With one-shot HSE06 on r2SCAN+rVV10 orbitals and geometries, we obtain for an antipolar Pbca Hf0.5Zr0.5O2 (201) slab in vacuum (8 cation layers) (indices based on a 10.0 × 5.2 × 5.1 Å unit cell, layered Hf/Zr ordering, bare surfaces) (remark: not checked against measurements; the k-mesh can miss a band edge) an energy from the valence band maximum to the vacuum level (average of both surfaces) of 6.84 eV, a χ (mean of both faces) of 1.56 eV and a calculated electronic band gap (counting any surface states) of 5.28 eV.

With one-shot HSE06 on r2SCAN+rVV10 orbitals and geometries, we obtain for an isolated slab with 8 metal-atom layers built from bulk ferroelectric Pca21 ZrO2 in the (011) orientation (polarization along c, NH substituted for O on both surfaces, 3 per surface per 38 Å² cell) (remark: not checked against measurements; it may have no barrier to the lower form; sensitive to the arrangement of H; only metastable; the k-mesh can miss a band edge) an IE (positive polar face) of 4.77 eV, an ionization potential (IP) of the negative polar face of 5.79 eV, an EA (positive polar face) of 0.72 eV, an electron affinity χ of the negatively poled surface of 1.74 eV and a calculated electronic band gap (counting any surface states) of 4.05 eV.

With one-shot HSE06 on r2SCAN+rVV10 orbitals and geometries, we obtain for a free-standing (111) film of 5 cation layers cut from polar orthorhombic (Pca21) HfO2 (polar axis c, with 1 × (3 O replaced by 2 N) on each face per 45 Å² cell) (remark: not checked against measurements; the k-mesh can miss a band edge) an IE (positive polar face) of 6.31 eV, an ionization potential (IP) of the negative polar face of 7.07 eV, an EA (positive polar face) of 1.88 eV, an electron affinity χ of the negatively poled surface of 2.64 eV and a calculated electronic band gap (counting any surface states) of 4.42 eV.